Computed values

[r2SCAN meta-GGA] monoclinic Zn3Pb2Mg2S7 [#8], same cell size and shape as Mg2Cd2Zn3S7: calculated band gap = 2.34 eV
[rVV10] monoclinic C12H12S4 [#14], external pressure of 2 GPa: calculated band gap = 1.15 eV